Ba-Mg-Pt-Al compound BaMgPt2Al (space group I-4m2), (100) slab, 6.4-Å-thick slab
functional: PET-OMAD-S (machine-learned potential)
surface energy σ: 1.0 J m⁻²

Pt-Ni compound Pt3Ni7 (space group Pmm2), (110) slab, 8.4-Å-thick slab
functional: GGA-PBEsol
surface energy σ: 2.0 J m⁻²

Nb6WRh (space group I4/mmm), (100) surface, 4.6 Å film
functional: r2SCAN meta-GGA
surface energy σ: 2.4 J m⁻²

V-Ru-Rh-Zn compound VRuRhZn (space group F-43m), (110) slab, 4.2-Å-thick slab
functional: HSE06 hybrid DFT
remark: doubtful: it includes the strain energy of another functional's geometry
surface energy σ: 2.4 J m⁻²

Y-Au-Al compound Y5Au4Al (space group P4/mmm), (110) slab, 5.0-Å-thick slab
functional: GGA-PBEsol
surface energy σ: 1.1 J m⁻²

magnesium sulfide MgS2 (space group Pa-3), (001) slab, 15.2-Å-thick slab
functional: LAK
remark: doubtful: it includes the strain energy of another functional's geometry
surface energy σ: 0.5 J m⁻²

YIrSi (space group Pnma), (010) surface, 4.2 Å film
functional: HSE06 hybrid DFT
remark: doubtful: it includes the strain energy of another functional's geometry
surface energy σ: 1.7 J m⁻²

Co-Au-Cu-Sn compound Co2AuCuSn4 (space group P-3m1), (10-10) slab, 10.5-Å-thick slab
functional: HSE06 hybrid DFT
remark: doubtful: it includes the strain energy of another functional's geometry
surface energy σ: 1.1 J m⁻²

Sr2SnO2S2(010) slab (space group C2/m), 9.5-Å-thick slab
functional: r2SCAN+D3(BJ)
surface energy σ: 1.0 J m⁻²

Ni3Si4 (space group C2/m), (001) surface, 13.5 Å film
functional: GGA-PBEsol
surface energy σ: 1.8 J m⁻²

Ti-Cr-Rh compound Ti2CrRh (space group P4/mmm), (110) slab, 10.6-Å-thick slab
functional: r2SCAN meta-GGA
surface energy σ: 2.0 J m⁻²

calcium nitride Ca3N2 (space group P-3m1), (10-11) slab, 8.9-Å-thick slab
functional: r2SCAN+D3(BJ)
remark: doubtful: it includes the strain energy of another functional's geometry
surface energy σ: 1.0 J m⁻²